DFT results

Task: estimate the rev-vdW-DF2 result for hcp Tm [P6_3/mmc] (remark: 4f moments left out).
Answer: μ_spin(Tm) 0.00 μB
Experiment gives Tm (P63/mmc) an ordered moment of 7 μB (hexagonal, for Tm, neutron diffraction).